First-principles data

When gaseous NCl3 (name: nitrogen trichloride) is calculated with CCSD(T)//ωB97X-D3(BJ), the vertical IP is 10.44 eV.
We ran r2SCAN+rVV10 on Si-substituted Pca2₁ Hf₀.₅Zr₀.₅O₂, 6.25% of cation sites ((111) film at -1% biaxial strain, one quasi-random Hf15Zr15Si2O64 cell, uniform polarization reversal through the tetragonal structure) (remark: this method missed its lab check; the path passes a structure below both polar states; the tetragonal structure is distorted; real films switch at far lower fields) and found that its intrinsic coercive field for forward switching, from the steepest slope of the energy path is 11.7 MV/cm and its backward intrinsic coercive field (maximum-slope estimate from the switching path) is 9.8 MV/cm.
We ran ωB97M-V//ωB97X-D3(BJ) on the gas-phase dissociative ionization e⁻ + SH(NEtMe) → S(NEtMe) + H⁺ + 2 e⁻ (remark: not checked against measurements) and found that its reaction threshold energy from thermochemistry at 0 K is 16.37 eV.
When the reaction Mo(Cp)* + H* → Mo* + CpH* on Si-terminated Mo3Si(110) is calculated with harmonic transition-state theory on RPBE//rev-vdW-DF2 (remark: only an estimate, as no saddle converged), the log10 of the backward rate constant in site⁻¹ s⁻¹ at 300 °C and unit coverages is 8.1.
We ran r2SCAN+rVV10 on the reaction Si-O + HBr → Si-Br + H-O of one molecule with one Si-O bond in Si₂₂C₂₂O₃₃H₆₆ model of organosilicate glass (SiCOH) with a methyl-to-silicon ratio of 1 (at one 1.63 Å bond picked as typical, with the attacked Si bonded to 3 O and 1 C, and the leaving O to 2 Si at an angle of 133° to the bond, at the transition state) (remark: the glass is a bond-switching model) and found that its distance between the attacked Si and the leaving O is 1.89 Å, its interatomic distance from the attacked Si center to the Br of the reacting molecule is 2.65 Å, its distance between the attacking molecule's bromine and the transferring hydrogen is 2.10 Å and its distance d(O–H) between the leaving and transferred atoms is 1.00 Å.
We ran PBEsol (partly with r2SCAN force constants) + T-matrix and Boltzmann transport on a Zr-on-Ga substitution (Zr_Ga) in rhombohedral ZnInGaO₄ in R3m (ordered model, charge +1, no free-carrier scattering, 1e20 defects/cm³) (remark: the same calculation in r2SCAN missed its lab check on dopants that give free carriers; the defect's scattering is probably a little low; the real, disordered material conducts heat much less well) and found that its κL (⊥ c, 300 K) is 24.1 W/(m·K) and its phonon thermal conductivity parallel to the c-axis at room temperature is 18.0 W/(m·K).
We ran r2SCAN on HfO₂:Mg (Pca2₁, 3.12% cation-site substitution, 1.56% of O sites vacant for charge balance) ((111) film at -3% biaxial strain, one quasi-random Hf31MgO63 cell, single domain, axis 1 the long one and 3 along the polarization as counted from fluorite) (remark: not checked against measurements) and found that its d33,f along the film normal is -3.63 pm/V.
We ran r2SCAN+rVV10//rev-vdW-DF2 on CNH* → CN* + H* on Ni(111) (remark: not checked against measurements) and found that its ΔE of reaction with adsorbates at infinite separation is -0.34 eV.
When the gas-phase dissociative electron attachment e⁻ + Htfac → CH3C(O)CHCCF3 + OH⁻ (parent molecule: trifluoroacetylacetone (enol)) is calculated with B2GP-PLYP-D3(BJ)//ωB97X-D3(BJ) (remark: not checked against measurements), the reaction threshold energy from thermochemistry at 0 K is 3.40 eV.
We ran PBEsol on Cl at an interstitial site (Clᵢ) in orthorhombic CaSi in Cmcm (remark: not checked against measurements) and found that its formation energy above that of the most favorable Cl site, at the Ca-rich extreme where the formation energy of a native defect falls to zero is 2.21 eV, its formation energy above that of the most favorable Cl site, at the Si-rich extreme where the formation energy of a native defect falls to zero is 0.39 eV and its ΔEf relative to the most stable Cl site (midpoint chemical potentials) is 0.94 eV.
When cleavage of iodine from surface-bound Al(C₂H₅)I, with Al(C₂H₅) and I both staying adsorbed, on Al₃Ti(110) terminated by aluminum is calculated with harmonic transition-state theory on optB88-vdW//rev-vdW-DF2 (remark: the same calculation in rev-vdW-DF2 missed its lab check on barriers), the lg(k_fwd/s⁻¹) at 200 °C is 11.7, the lg(k_fwd/s⁻¹) at 300 °C is 11.8, the lg(k_fwd/s⁻¹) at 400 °C is 11.9 and the log10 of the backward rate constant in site⁻¹ s⁻¹ at 300 °C and unit coverages is 12.6.
When Al dissolved in tetragonal Mo₂N in I4₁/amd (rich limits set by the pure elements or spontaneous vacancies, ignoring other compounds) is calculated with optB86b-vdW on r2SCAN geometries (remark: the same calculation in r2SCAN missed its lab check; the host's order may not be its lowest; the perfect host can distort, which makes this less sure; may not be converged with the cell's size; this route is in doubt), the activation energy for Mo-vacancy-mediated diffusion at equilibrium under Mo-rich conditions, referenced to the most stable site is 3.05 eV and the equilibrium activation energy for diffusion by the Mo vacancy mechanism, relative to its most stable site (N-rich limit) is 2.80 eV.
When a Co-on-W substitution (Co_W) in 2H-WSe₂ (with the pure elements as reservoirs) is calculated with r2SCAN+rVV10 with HSE06 band edges (remark: not checked against measurements), the ΔHf (EF = E_VBM + Eg/2) is 3.14 eV and the thermodynamically stable charge state at EF = E_VBM + Eg/2 is 0.00 e.
When CH₂N* → CH₂* + N* on Ir(111) is calculated with rev-vdW-DF2, the length of the breaking C-N bond in the transition state is 1.99 Å, the magnitude of the imaginary frequency at the transition state in the rigid-slab approximation is 497 cm-1, the net QTAIM charge on the adsorbate in the transition state is -0.66 e and the ZPE correction to Ea,fwd is -0.10 eV.
We ran transition-state theory on rev-vdW-DF2//r2SCAN+rVV10 on the reaction Cl* + H* → HCl(g) (recombinative desorption; both atoms leave one Si atom) with both atoms from the first of two neighbouring top atoms that aren't dimerised (SiH-Cl and SiH-H) on otherwise H-covered silicon(001)-2×1, strained by +3.0% in-plane (2.51 nm² cell) (remark: r2SCAN+rVV10 missed its lab check on barriers) and found that its log10 of k in 1/s for the activated step at a temperature of 400 °C is -4.3, its log10 of k in 1/s for the activated step at a temperature of 600 °C is -0.1, its log10 of k in 1/s for the activated step at a temperature of 800 °C is 2.5 and its log10 of k in 1/s for the activated step at a temperature of 1000 °C is 4.3.
We ran transition-state theory on optB88-vdW//r2SCAN+rVV10 (no better than guessing on published processes) on the initial uptake of tricarbonyl(2,3-dimethylbutadiene)ruthenium after the inhibitor bis(dimethylamino)dimethylsilane (100 Pa; a layer with a one-molecule gap in each cell wherever it stays, which leaves SiOCH with none) on bare Ru(0001) versus methylated amorphous SiO2 (a model of SiOCH), with 2.8 Si-CH3 and 1.4 OH per nm² (precursor at 10 Pa) (remark: r2SCAN+rVV10 missed its lab check on sticking probabilities; first steps on ideal surfaces, not a film's selectivity; one patch of a glass that a learned potential made; the limits are for a further step that takes 1 s or no time; the slab may have a lower form; this approach missed its lab check on selectivity; uptake on Ru(0001) may be too high; uptake on SiOCH may be too low) and found that its log10 uptake-rate ratio, Ru(0001) over SiOCH, at 250 °C (lower bound) is 9.7, its log10 uptake-rate ratio, Ru(0001) over SiOCH, at 350 °C (lower bound) is 9.2, its upper bound of log_10(r_Ru(0001)/r_SiOCH), r = uptake rate, at 250 °C is 11.5 and its upper bound of log_10(r_Ru(0001)/r_SiOCH), r = uptake rate, at 350 °C is 11.7.
We ran ωB97M-V//ωB97X-D3(BJ) on the gas-phase dissociative electron attachment e⁻ + OPh → Ph⁻ + O (parent molecule: phenoxyl radical) (remark: not checked against measurements) and found that its reaction threshold energy from thermochemistry at 0 K is 4.38 eV.
When a Zn atom (bonded to 4 O; 3.44 Å from the defect) at interstitial H (charge +1; as a hydroxyl; nearest metals Zn at 2.5 Å, Zn at 2.5 Å, Zn at 2.5 Å, Zn at 2.6 Å and Zn at 2.7 Å) in indium zinc oxide (amorphous, 1 In per 3 Zn) is calculated with r2SCAN (remark: such values missed their lab check; a learned potential made the glass), the electric quadrupole interaction constant C_Q(⁶⁷Zn) is 24.0 MHz and the asymmetry parameter η of the electric field gradient tensor is 0.40.
When the (301) surface of CoSi in P213 (outer planes as cut: Si/Si/Co/Co at depths of 0.0/0.1/0.4/0.6 Å) is calculated with rev-vdW-DF2 (remark: not checked against measurements), the surface energy σ is 2.61 J m-2.
We ran PBE0-D3(BJ)//ωB97X-D3(BJ) on the gas-phase dissociative electron attachment e⁻ + CF3CH=CF2 → CF2=CH⁻ + CF3 (parent molecule: 1,1,3,3,3-pentafluoropropene) (remark: not checked against measurements) and found that its reaction threshold energy from thermochemistry at 0 K is 2.87 eV.
When one Ne atom on free-standing graphene with a six-atom hole (one ring) (in its physisorption well) is calculated with rev-vdW-DF2 on r2SCAN+rVV10 geometries, the size of the largest atomic moment that opposes the main one (in its PAW sphere) is 0.52 μB and the size of the largest atomic moment (in its PAW sphere) is 0.52 μB.
When a N-on-O substitution (N_O) in rutile SnO₂ (charge +2, spin 1/2, about C1 symmetry) is calculated with HSE06 (remark: this charge is never the stable one), the net unpaired spin on all nitrogen atoms combined is 0.80 electrons, the net unpaired spin on all oxygen atoms combined is 0.20 electrons and the net unpaired spin on all tin atoms combined is 0.01 electrons.
We ran HSE06 on r2SCAN geometries on an O atom (bonded to 2 In and 1 Zn at 1.89 to 2.09 Å) in indium zinc oxide (amorphous, 2 In per 1 Zn) (defect-free, quenched sample 2) (remark: such values missed their lab check; a learned potential made the glass) and found that its electric quadrupole coupling constant C_Q of the O-17 nucleus is 5.45 MHz.
We ran rev-vdW-DF2//r2SCAN+rVV10 on the etch step *HfF2 + HF(g) → *HfF2-F + H (on 1 O) (HF splitting its H-F bond; once the site has reacted with 2 HF) on bare m-HfO₂(001) surface (1.06 nm² cell) (remark: not checked against measurements; the surface is metastable, as it has a lower form) and found that its binding energy of the reactant on the surface before reaction (negative if bound) is -0.48 eV.
When MoI3 adsorbed on Si-terminated hexagonal MoSi2(10-11) is calculated with rev-vdW-DF2 (remark: this method missed its lab check; the surface itself rearranges; some starts fell apart, so it may be short-lived), the ΔE_ads (negative for stable adsorption) is -4.46 eV and the formation energy with Mo(s), HI(g) and H₂(g) as reference states is -3.58 eV.
When O bound to the Ti vacancy in orthorhombic TiSi₂ in Cmcm (O next to 3 Si) is calculated with r2SCAN (remark: not checked against measurements), the binding energy of interstitial oxygen to the vacancy excluding ZPE (positive for attraction) is 1.04 eV and the vacancy trapping energy of interstitial oxygen with zero-point correction (positive when trapping is favorable) is 1.05 eV.
When the 180° domain wall on (11-20) in wurtzite CdSe (the armchair inversion boundary, at -3% biaxial strain across the polar axis) is calculated with LDA on r2SCAN+rVV10 geometries (remark: not checked against measurements), the domain-wall energy is 160.3 mJ/m² and the domain-wall migration barrier per unit area is 138.2 mJ/m².
We ran PBEsol on tetragonal (P42/nmc) Hf0.5Zr0.5O2 with Ti on 6.25% of the cation sites (clamped to the polar phase's (111) plane at +2% biaxial strain, in its own lowest orientation, one quasi-random Hf15Zr15Ti2O64 cell) (remark: the same calculation in r2SCAN+rVV10 missed its lab check; the tetragonal cell is distorted, and is tetragonal only on average) and found that its ΔE vs. polar Pca21 film is 16.6 meV per formula unit.
We ran rev-vdW-DF2 on the reaction 28 TiAl(s) + Ti(N(CH3)2)2Cl2(g) → 14 TiAl2(s) + TiCl2(s) + 2 Ti2N(s) + 6 TiH2(s) + 4 TiC(s) (remark: this method missed its lab check, putting depositions too far uphill) and found that its ΔE_rxn (electronic) is -18.62 eV, its reaction free energy at 200 °C with each gas at 1 bar is -17.12 eV, its reaction free energy at 300 °C with each gas at 1 bar is -16.60 eV and its reaction free energy at 400 °C with each gas at 1 bar is -16.11 eV.
We ran HSE06 ΔSCF on r2SCAN+rVV10 geometries on a Cl atom (in CH3Cl2Si; bonded to Si; one of 2 alike) of reacted SiMeCl3 (split into CH3Cl2Si (on O) and Cl (with no bond to the surface)) on a-Al₂O₃ functionalized with OH at 7.2 groups/nm² (coverage 0.90 per nm²) (remark: not checked against measurements; one small patch, and a learned potential made the glass; the surface is metastable, as it has a lower form; other products may be lower) and found that its core-level Cl 2p3/2 binding-energy shift (relative to Cl bonded to Si in gaseous SiMeCl3) is -1.22 eV.
We ran r2SCAN+rVV10 on the reaction SiMe2(nOct)(NMe2) → SiMe2(nOct)* + NMe2* (SiMe2(nOct)(NMe2) = (dimethylamino)dimethyl(octyl)silane) on Cu (111), bare (1.48 nm² cell) (remark: crowded by its periodic images) and found that its dTS(Si–N) of the bond cleaved in the reaction is 2.53 Å and its lower limit on the imaginary-mode wavenumber at the TS is 157 cm-1.
We ran TASK on r2SCAN geometries on Ge-doped β-Ga₂O₃ (C2/m, 2.5% of Ga sites substituted, 9.5×10²⁰ cm⁻³) (periodic array of neutral dopants, site beside 4 O, at the undoped r2SCAN lattice, site symmetry m, no spin-orbit coupling) (remark: not checked against measurements; another form is close in energy, and other methods may prefer it) and found that its number of conduction-band electrons per donor is 1.